DFT results

alpha-gallium mononitride, silver substituting for gallium (Ag_Ga), charge +1, spin 3/2, about C3v symmetry, nucleus: Ga with 4 N at 1.93 to 1.95 Å, 3.24 Å from the atom with the most spin, mean of 6 alike by PBEsol on HSE06 geometries -> ⁶⁹Ga quadrupolar coupling constant CQ 7.58 MHz, site spin magnetisation (Voronoi-cell integration) 0.004 electrons